Calculations on GaAl₂B₂N₅ (Cm, no. 8) (+2% uniaxial strain along [001], other dimensions held) with PBEsol yield a mean distance to the nearest neighbour of 1.697 Å, a shortest distance from N to its first shell of neighbours of 1.572 Å and a longest distance from N to its first shell of neighbours of 1.930 Å. Calculations on Al₂PSb (R3m, no. 160) (on the lattice of Ga2PSb) with r2SCAN yield a mean distance to the nearest neighbour of 2.442 Å and a mean distance from the Al site to its 4 nearest neighbours of 2.518 Å. Calculations on MoO₂ (P4₂nm, no. 102) (on the lattice of MnO2) with PBE yield a mean distance to the nearest neighbour of 1.850 Å and a mean distance from the Mo site to its 6 nearest neighbours of 1.910 Å. With PBEsol, we obtain for Mg₂Hg₃Te₅ (Imm2, no. 44) (+0.75% shear strain between [100] and [010]) a mean distance to the nearest neighbour of 2.798 Å, a shortest distance from Te to its first shell of neighbours of 2.786 Å and a longest distance from Te to its first shell of neighbours of 2.827 Å. With PBE, we obtain for a freestanding sheet of Nb₂Se₃Te (+2% biaxial strain in its plane) a mean distance to the nearest neighbour of 2.652 Å, a height between the outermost atoms of 3.539 Å, a shortest distance from Se to its first shell of neighbours of 2.607 Å and a longest distance from Se to its first shell of neighbours of 2.650 Å. Calculations on Li₂BiVO₆ (R3, no. 146) (on the lattice of Li2BiNbO6) with PBEsol yield a mean distance to the nearest neighbour of 1.909 Å and a mean distance from the V site to its 6 nearest neighbours of 1.924 Å. Calculations on BAl₃As₄ (Amm2, no. 38) (+3% biaxial strain in the (100) plane, other dimensions held) with PBEsol yield a mean distance to the nearest neighbour of 2.321 Å, a shortest distance from B to its first shell of neighbours of 2.201 Å and a longest distance from B to its first shell of neighbours of 2.293 Å. Calculations on ZrSiO₄ (Fmmm, no. 69) (on the lattice of GeSiO4) with PBE yield a mean distance to the nearest neighbour of 1.656 Å and a mean distance from the Zr site to its 4 nearest neighbours of 1.867 Å. With LDA, we obtain for MnPtCo₆ (P4/mmm, no. 123) (on the lattice of MnFeCo6) a mean distance to the nearest neighbour of 2.349 Å and a mean distance from the Pt site to its 12 nearest neighbours of 2.444 Å. With PBEsol, we obtain for a freestanding sheet of ZrPtSe₃Te (+2% biaxial strain in its plane) a mean distance to the nearest neighbour of 2.575 Å, a height between the outermost atoms of 3.435 Å, a shortest distance from Pt to its first shell of neighbours of 2.527 Å and a longest distance from Pt to its first shell of neighbours of 2.674 Å. Calculations on Ge₃SiO₈ (R3̄, no. 148) (+2.4% biaxial strain in the (0001) plane, other dimensions held) with PBEsol yield a mean distance to the nearest neighbour of 1.891 Å, a shortest distance from O to its first shell of neighbours of 1.858 Å and a longest distance from O to its first shell of neighbours of 1.992 Å. Calculations on PdNiSi₂ (Pmn2₁, no. 31) (+1.8% shear strain between [001] and [100]) with PBE yield a mean distance to the nearest neighbour of 2.352 Å, a shortest distance from Ni to its first shell of neighbours of 2.349 Å and a longest distance from Ni to its first shell of neighbours of 2.850 Å. With PBEsol, we obtain for MnFe₆Pt (P4/mmm, no. 123) (+1% uniaxial strain along [110], other dimensions held) a mean distance to the nearest neighbour of 2.465 Å, a shortest distance from Mn to its first shell of neighbours of 2.530 Å and a longest distance from Mn to its first shell of neighbours of 2.530 Å. Calculations on ZrTi (Pm3̄m, no. 221) (on the lattice of ZrRh) with PBE yield a mean distance to the nearest neighbour of 2.853 Å and a mean distance from the Ti site to its 8 nearest neighbours of 2.853 Å. With PBEsol, we obtain for corundum V2O3 (R-3c) (+1.5% biaxial strain in the (0001) plane, other dimensions held) a mean distance to the nearest neighbour of 1.969 Å, a shortest distance from O to its first shell of neighbours of 1.969 Å and a longest distance from O to its first shell of neighbours of 2.031 Å. Calculations on a sheet of PbTl2GeTe2 (+1.2% uniaxial strain along a shortest lattice vector) with PBEsol yield a mean distance to the nearest neighbour of 2.787 Å, a height between the outermost atoms of 9.159 Å, a shortest distance from Tl to its first shell of neighbours of 2.657 Å, a longest distance from Tl to its first shell of neighbours of 2.909 Å and a transverse strain in the plane of -0.360 %. With LDA, we obtain for a freestanding sheet of YCI (+4.5% uniaxial strain in its plane, at right angles to a shortest lattice vector, other dimensions held) a mean distance to the nearest neighbour of 2.237 Å, a height between the outermost atoms of 6.707 Å, a shortest distance from C to its first shell of neighbours of 1.320 Å and a longest distance from C to its first shell of neighbours of 1.320 Å. Calculations on TaNb₅C₆ (P6̄m2, no. 187) (on the lattice of TaNb5N6) with r2SCAN yield a mean distance to the nearest neighbour of 2.229 Å and a mean distance from the C site to its 6 nearest neighbours of 2.230 Å. Calculations on W₂MoO₉ (Cmmm, no. 65) (+0.75% shear strain between [100] and [010]) with PBE yield a mean distance to the nearest neighbour of 1.911 Å, a shortest distance from W to its first shell of neighbours of 1.911 Å and a longest distance from W to its first shell of neighbours of 1.926 Å. With PBE, we obtain for GeSnC2 (R3m) (+2.4% uniaxial strain along [0001], other dimensions held) a mean distance to the nearest neighbour of 1.849 Å, a shortest distance from Ge to its first shell of neighbours of 2.108 Å and a longest distance from Ge to its first shell of neighbours of 2.108 Å. With PBE, we obtain for HfNb₄C₅ (R3̄m, no. 166) (+2.4% biaxial strain in the (0001) plane, other dimensions held) a mean distance to the nearest neighbour of 2.283 Å, a shortest distance from Nb to its first shell of neighbours of 2.262 Å and a longest distance from Nb to its first shell of neighbours of 2.304 Å. Calculations on a freestanding sheet of GaP with PBE yield a mean distance to the nearest neighbour of 2.262 Å, a height between the outermost atoms of 0.000 Å, a lattice constant a of 3.917 Å and a mean distance from the P site to its 3 nearest neighbours of 2.262 Å. Calculations on Cd₄S₂SeTe (Cm, no. 8) (+3% uniaxial strain along [010], other dimensions held) with PBEsol yield a mean distance to the nearest neighbour of 2.608 Å, a shortest distance from Cd to its first shell of neighbours of 2.561 Å and a longest distance from Cd to its first shell of neighbours of 2.791 Å. With PBE, we obtain for HfWN₂ (P6̄, no. 174) (-2.25% biaxial strain in the (0001) plane, other dimensions held) a mean distance to the nearest neighbour of 2.072 Å, a shortest distance from N to its first shell of neighbours of 1.989 Å and a longest distance from N to its first shell of neighbours of 2.189 Å.